Calculated properties

Formula  System  Functional  Remark  Total electron impact ionisation cross-section at 15 eV [Å²]  Total electron impact ionisation cross-section at 20 eV [Å²]  Total electron impact ionisation cross-section at 30 eV [Å²]  Total electron impact ionisation cross-section at 50 eV [Å²]  Total electron impact ionisation cross-section at 70 eV [Å²]  Total electron impact ionisation cross-section at 100 eV [Å²]
gaseous CuHF  name: fluorohydridocopper  binary-encounter-Bethe (BEB) theory on Hartree-Fock orbitals with an ωB97M-V threshold  not checked against measurements  0.457  1.33  2.73  4.03  4.51  4.67